We ran transition-state theory on rev-vdW-DF2//r2SCAN+rVV10 (no better than guessing on published processes) on the initial uptake of tetrakis(tert-butoxo)hafnium after the inhibitor bis(dimethylamino)dimethylsilane (100 Pa; a layer with a one-molecule gap in each cell wherever it stays) on clean ruthenium (0001) versus OH-terminated amorphous HfO₂ (6.7 OH/nm²) (precursor pressure of 10 Pa) (remark: this method missed its lab check on sticking probabilities; first steps on ideal surfaces, not a film's selectivity; one patch of a glass that a learned potential made; this approach missed its lab check on selectivity; uptake on HfO2 is rough; uptake on Ru(0001) may be too high) and found that its log10 of the uptake selectivity for Ru(0001) over HfO₂ (ratio of rates) at 150 °C is 1.0, its log10 of the uptake selectivity for Ru(0001) over HfO₂ (ratio of rates) at 250 °C is 1.1 and its log10 of the uptake selectivity for Ru(0001) over HfO₂ (ratio of rates) at 350 °C is 1.2.